Calculated properties

1. Ta12W (R-3m): r²SCAN shortest Ta–Ta bond length 2.55 angstrom, nearest-neighbour bond length d(Ta–W) 2.67 angstrom
2. tetragonal Cr$_{4}$MnTa$_{5}$ (P4/mmm, tetragonal): r²SCAN nearest-neighbour bond length d(Ta–Mn) 2.65 angstrom, nearest-neighbour bond length d(Ta–Cr) 2.67 angstrom
3. rhombohedral Ag$_{2}$AlGaY$_{4}$ (R$\bar{3}$m, rhombohedral): r²SCAN nearest-neighbour bond length d(Y–Ag) 3.06 angstrom, nearest-neighbour bond length d(Y–Ga) 3.08 angstrom, nearest-neighbour bond length d(Y–Al) 3.16 angstrom
4. hexagonal Ga$_{3}$Rh$_{2}$Ti$_{3}$ (P$\bar{6}$2m, hexagonal): r²SCAN nearest-neighbour bond length d(Ti–Rh) 2.58 angstrom, nearest-neighbour bond length d(Rh–Ga) 2.72 angstrom
5. tetragonal Ba$_{6}$MgSr (I4/mmm, tetragonal): r²SCAN nearest-neighbour bond length d(Ba–Mg) 4.03 angstrom, nearest-neighbour bond length d(Ba–Sr) 4.03 angstrom, shortest Ba–Ba bond length 4.46 angstrom
6. K2PdBrCl3 (Amm2): r²SCAN+rVV10 nearest-neighbour bond length d(Pd–Cl) 2.32 angstrom, nearest-neighbour bond length d(Pd–Br) 2.44 angstrom, nearest-neighbour bond length d(K–Cl) 3.18 angstrom
7. monoclinic La$_{2}$Sn$_{4}$Zr$_{3}$ (P2$_{1}$/c, monoclinic): r²SCAN nearest-neighbour bond length d(Zr–Sn) 2.90 angstrom, nearest-neighbour bond length d(La–Sn) 3.20 angstrom
8. Y4HfIn5 (P4/mmm): r²SCAN shortest In–In bond length 3.07 angstrom, nearest-neighbour bond length d(Hf–In) 3.08 angstrom, nearest-neighbour bond length d(Y–In) 3.24 angstrom
9. tetragonal Ag$_{4}$CaY$_{3}$ (P4/mmm, tetragonal): r²SCAN nearest-neighbour bond length d(Y–Ag) 3.11 angstrom, nearest-neighbour bond length d(Ca–Ag) 3.18 angstrom
10. monoclinic P$_{2}$Ti$_{5}$ (C2/c, monoclinic): r²SCAN nearest-neighbour bond length d(Ti–P) 2.45 angstrom
11. orthorhombic Ga$_{2}$Se$_{5}$Sn$_{2}$ (Pna2$_{1}$, orthorhombic): r²SCAN+rVV10 nearest-neighbour bond length d(Ga–Se) 2.37 angstrom, nearest-neighbour bond length d(Sn–Se) 2.76 angstrom
12. monoclinic Ac$_{2}$HgO$_{8}$Os (C2/m, monoclinic): r²SCAN nearest-neighbour bond length d(Os–O) 1.84 angstrom, nearest-neighbour bond length d(Hg–O) 1.97 angstrom, nearest-neighbour bond length d(Ac–O) 2.43 angstrom
13. tetragonal barium thioaluminate (BaAl$_{2}$S$_{4}$) (I422, tetragonal): r²SCAN+rVV10 nearest-neighbour bond length d(Al–S) 2.26 angstrom, nearest-neighbour bond length d(Ba–S) 3.27 angstrom
14. CaTlH (P4/nmm): r²SCAN nearest-neighbour bond length d(Ca–H) 2.28 angstrom, shortest Tl–Tl bond length 3.25 angstrom
15. monoclinic C$_{3}$Ga$_{3}$V$_{4}$W$_{2}$ (C2/c, monoclinic): r²SCAN nearest-neighbour bond length d(V–C) 2.01 angstrom, nearest-neighbour bond length d(W–C) 2.06 angstrom, nearest-neighbour bond length d(V–Ga) 2.69 angstrom
16. tetragonal CdH$_{5}$Rb$_{3}$ (I4/mcm, tetragonal): r²SCAN nearest-neighbour bond length d(Cd–H) 1.83 angstrom, nearest-neighbour bond length d(Rb–H) 2.89 angstrom
17. monoclinic AlCl3NS (P21/c, No. 14): r²SCAN+rVV10 nearest-neighbour bond length d(N–S) 1.65 angstrom, nearest-neighbour bond length d(Al–N) 1.93 angstrom, nearest-neighbour bond length d(Al–Cl) 2.10 angstrom
18. Ca3Au2Sn2 (C2/m): r²SCAN nearest-neighbour bond length d(Au–Sn) 2.78 angstrom, nearest-neighbour bond length d(Ca–Au) 3.10 angstrom
19. orthorhombic IrN$_{4}$Ti$_{6}$ (Cmcm, orthorhombic): r²SCAN nearest-neighbour bond length d(Ti–N) 2.03 angstrom, nearest-neighbour bond length d(Ti–Ir) 2.49 angstrom
20. tetragonal NiZn$_{4}$ (I4/m, tetragonal): r²SCAN shortest Zn–Zn bond length 2.58 angstrom, nearest-neighbour bond length d(Ni–Zn) 2.60 angstrom
21. orthorhombic Ag$_{5}$PtSc$_{6}$ (Immm, orthorhombic): r²SCAN nearest-neighbour bond length d(Sc–Pt) 2.84 angstrom, nearest-neighbour bond length d(Sc–Ag) 2.90 angstrom
22. monoclinic Co$_{3}$PdSb$_{8}$ (P2/m, monoclinic): r²SCAN nearest-neighbour bond length d(Co–Sb) 2.49 angstrom, nearest-neighbour bond length d(Pd–Sb) 2.68 angstrom
23. orthorhombic AuMn$_{2}$Pd (Pmmm, orthorhombic): r²SCAN nearest-neighbour bond length d(Mn–Pd) 2.70 angstrom, nearest-neighbour bond length d(Mn–Au) 2.78 angstrom
24. cubic PtRh$_{3}$ (Pm$\bar{3}$m, cubic): r²SCAN nearest-neighbour bond length d(Rh–Pt) 2.71 angstrom, shortest Rh–Rh bond length 2.71 angstrom